DFT results

## Re-doped Σ3(110) twist grain boundary in bcc molybdenum, site of lowest segregation energy, one solute atom per 0.84 nm²
r²SCAN results
shortest Re-Mo distance from the solute: 2.69 Å
Bader charge of the Re solute: -0.80 e
Voronoi volume of the Re solute: 15.7 Å³